Computed values

compound	symmetry	functional	remark	result
Cs2RbTiF6	#2	r2SCAN+U	-	m*_h (6° off [101]) 36 m_0; m*_h (6° off [110]) 43 m_0
BaGaTaO5	#15	r2SCAN shifted to the HSE06 gap	-	refractive index along the a axis at 589 nm 1.97; refractive index at 589 nm for light polarized along b 1.98; index of refraction at 589 nm for light polarized perpendicular to the ab-plane 1.99
CaLa2MgN	#123	r2SCAN+rVV10	metallic, and in good metals electrons carry most of the heat	B/G ratio 1.61; longitudinal speed of sound 4.74 km/s; speed of sound (transverse waves) 2.77 km/s; mean sound speed 3.07 km/s; Debye temperature 306 K; minimal lattice thermal conductivity (k_min) 0.64 W/mK
La2PtGe2	#12	DFT (r2SCAN)	-	computed band gap 0.00 eV
Hf5CN4	R-3m	DFT (r2SCAN)	-	bulk modulus B_0 273 GPa
Pd5Se	#12	DFT (r2SCAN)	-	mean Pd Bader volume 15.4 Å^3; mean Se Bader volume 15.3 Å^3
Na2PbNpBr8	#10	r2SCAN+U	-	formation energy relative to the convex hull 29 meV/atom; theoretical density 4.51 g/cm³
MgNi4Sb	#216	DFT (r2SCAN)	-	total DOS at the Fermi energy calculated with SOC 0.83 per eV per atom